ScSi4TiZr4 in P4/m was studied in r²SCAN, where its electronic density of states near the Fermi level (within about 0.2 eV) equals 0.894 states/eV per atom. Within HSE06, YPdZnSi2 in I-4m2 is found to have an electronic density of states near the Fermi level (within about 0.2 eV) of 0.170 states/eV per atom. Within HSE12, Ir5Ni in P4/mmm (under biaxial strain of +1% in the (110) plane) is found to have an electronic density of states near the Fermi level (within about 0.2 eV) of 0.598 states/eV per atom, a strain-induced change in total energy of 5.557 meV per atom and a mean in-plane stress σ_∥ (positive = tensile) of 6.404 GPa. Within BLYP, beta1-Cu3Al in Fm-3m (+1.5% uniaxial strain along [111], other dimensions held) is found to have an electronic density of states near the Fermi level (within about 0.2 eV) of 0.273 states/eV per atom, a mean carrier speed at the Fermi energy of 11.97 10⁵ m/s, a strain-induced change in total energy of 2.350 meV per atom and a stress along the uniaxial loading direction (positive for tension) of 3.586 GPa. Within GGA-PBEsol, CuPdZr2 in P4/mmm is found to have an electronic density of states near the Fermi level (within about 0.2 eV) of 1.066 states/eV per atom, a mean carrier speed at the Fermi energy of 3.438 10⁵ m/s, a G_VRH of 26.91 GPa, an isotropic Young's modulus in the Voigt–Reuss–Hill (VRH) scheme of 75.96 GPa, a c11 of 165.1 GPa and a c12 of 142.7 GPa. AuBaIn3 in I4mm (under biaxial strain of +1% in the (110) plane) was studied in PBEsol+D3(BJ), where its electronic density of states near the Fermi level (within about 0.2 eV) equals 0.412 states/eV per atom. Within HSE06, α-ZrSi in Pnma is found to have an electronic density of states near the Fermi level (within about 0.2 eV) of 0.186 states/eV per atom. PrIrPt in Imma (-3% uniaxial strain along [100]) was studied in vdW-DF-cx+U+SOC, where its electronic density of states near the Fermi level (within about 0.2 eV) equals 0.627 states/eV per atom, its maximum site-projected spin moment equals 1.899 μB and its max. abs. orbital moment on a single atom equals 2.013 μB. Within HSE06, CTiZr in R-3m is found to have an electronic density of states near the Fermi level (within about 0.2 eV) of 0.415 states/eV per atom. BaCuInSn2 in Imm2 was studied in GAM, where its electronic density of states near the Fermi level (within about 0.2 eV) equals 0.332 states/eV per atom. AlFeO3 in Amm2 was studied in PBEsol+SOC (remark: not the ground state), where its electronic density of states near the Fermi level (within about 0.2 eV) equals 0.497 states/eV per atom, its maximum site-projected spin moment equals 2.945 μB and its max. abs. orbital moment on a single atom equals 0.097 μB. CrRh4 in I4/m was studied in r2SCAN+SOC, where its electronic density of states near the Fermi level (within about 0.2 eV) equals 0.964 states/eV per atom, its maximum site-projected spin moment equals 2.914 μB and its max. abs. orbital moment on a single atom equals 0.025 μB. CaPd3B in P4mm (+3% shear strain between [001] and [110]) was studied in GGA-PBEsol, where its electronic density of states near the Fermi level (within about 0.2 eV) equals 0.379 states/eV per atom, its strain-induced change in total energy equals 0.276 meV per atom and its shear stress equals 0.193 GPa. Within LDA, Cu3Te in Pm-3m is found to have an electronic density of states near the Fermi level (within about 0.2 eV) of 0.212 states/eV per atom and a mean carrier speed at the Fermi energy of 9.543 10⁵ m/s. Within r2SCAN+D3(BJ), L12 InPt3 in Pm-3m (under biaxial strain of -0.8% in the (111) plane) is found to have an electronic density of states near the Fermi level (within about 0.2 eV) of 0.692 states/eV per atom, a mean carrier speed at the Fermi energy of 4.306 10⁵ m/s, a strain-induced change in total energy of 2.342 meV per atom and a mean in-plane stress σ_∥ (positive = tensile) of -3.100 GPa. Within LDA, Cu3VY2 in R-3m is found to have an electronic density of states near the Fermi level (within about 0.2 eV) of 1.044 states/eV per atom, a spin polarization around the Fermi energy of -0.56 % and a maximum site-projected spin moment of 2.416 μB. Within MS-B86bl, CCo2 in Pnnm (under biaxial strain of -1.5% in the (001) plane) is found to have an electronic density of states near the Fermi level (within about 0.2 eV) of 0.872 states/eV per atom, a strain-induced change in total energy of 5.613 meV per atom and a mean in-plane stress σ_∥ (positive = tensile) of -6.889 GPa. Within GGA-PBEsol, AgAl2Cu in I4/mmm is found to have an electronic density of states near the Fermi level (within about 0.2 eV) of 0.378 states/eV per atom, a mean carrier speed at the Fermi energy of 8.903 10⁵ m/s, a Drude plasma energy ħω_p averaged over directions of 8.186 eV, an ab-plane unscreened plasma frequency of 8.124 eV, a c-axis Drude plasma frequency of 8.308 eV and a directionally averaged resistivity–mean free path product of 7.883 10⁻¹⁶ Ω m². Within HISS, Mn6InGaC2 in Fm-3m (+2% uniaxial strain along [001], other dimensions held) is found to have an electronic density of states near the Fermi level (within about 0.2 eV) of 0.125 states/eV per atom, a spin polarization around the Fermi energy of 72.70 %, a maximum site-projected spin moment of 4.052 μB, a strain-induced change in total energy of 3.702 meV per atom and a stress along the uniaxial loading direction (positive for tension) of 3.775 GPa. In2La3 in Immm was studied in GGA-PBEsol, where its electronic density of states near the Fermi level (within about 0.2 eV) equals 0.876 states/eV per atom, its G_VRH equals 21.58 GPa, its isotropic Young's modulus in the Voigt–Reuss–Hill (VRH) scheme equals 56.16 GPa, its Drude plasma energy ħω_p averaged over directions equals 2.807 eV, its directionally averaged resistivity–mean free path product equals 21.84 10⁻¹⁶ Ω m² and its ν_VRH equals 0.301. TiMoPt6 in P4/mmm was studied in HISS, where its electronic density of states near the Fermi level (within about 0.2 eV) equals 0.342 states/eV per atom, its spin polarization around the Fermi energy equals 64.42 % and its maximum site-projected spin moment equals 1.901 μB. PdSb2 in Pnnm (+2.4% uniaxial strain along [010], other dimensions held) was studied in optB86b-vdW, where its electronic density of states near the Fermi level (within about 0.2 eV) equals 0.417 states/eV per atom, its strain-induced change in total energy equals 6.909 meV per atom and its stress along the uniaxial loading direction (positive for tension) equals 3.724 GPa. Within GGA-PBEsol, C4NbZr3 in Pmmm (fixed NbTi3C4 cell) is found to have an electronic density of states near the Fermi level (within about 0.2 eV) of 0.235 states/eV per atom. AlAuZr in P63mc (fixed ZrAuGa cell) was studied in LDA, where its electronic density of states near the Fermi level (within about 0.2 eV) equals 0.302 states/eV per atom. Al2FePd in P4/mmm was studied in LDA, where its electronic density of states near the Fermi level (within about 0.2 eV) equals 0.281 states/eV per atom and its mean carrier speed at the Fermi energy equals 4.895 10⁵ m/s. Mo4CuAl3 in P3m1 (on the lattice of Ti4CuAl3) was studied in HISS+SOC, where its electronic density of states near the Fermi level (within about 0.2 eV) equals 0.553 states/eV per atom. GePb3Sn2 in P3m1 was studied in HSE06, where its electronic density of states near the Fermi level (within about 0.2 eV) equals 0.144 states/eV per atom. GeSiTi2 in Pmma was studied in LDA, where its electronic density of states near the Fermi level (within about 0.2 eV) equals 0.569 states/eV per atom. Within HSE06, MoNbSi4Ti2 in Pmm2 is found to have an electronic density of states near the Fermi level (within about 0.2 eV) of 0.433 states/eV per atom. Within vdW-DF2, FeIr2Rh in I-4m2 (at 4 GPa) is found to have an electronic density of states near the Fermi level (within about 0.2 eV) of 0.977 states/eV per atom, a mean carrier speed at the Fermi energy of 3.328 10⁵ m/s, a spin polarization around the Fermi energy of 4.62 % and a maximum site-projected spin moment of 2.951 μB. Within r2SCAN+SOC, Ti2Cu in P21/m is found to have an electronic density of states near the Fermi level (within about 0.2 eV) of 1.070 states/eV per atom. AgCa2Si in Fm-3m was studied in GGA-PBEsol, where its electronic density of states near the Fermi level (within about 0.2 eV) equals 0.429 states/eV per atom, its mean carrier speed at the Fermi energy equals 5.329 10⁵ m/s, its G_VRH equals 21.95 GPa, its isotropic Young's modulus in the Voigt–Reuss–Hill (VRH) scheme equals 57.50 GPa, its c11 equals 61.60 GPa and its c12 equals 44.68 GPa.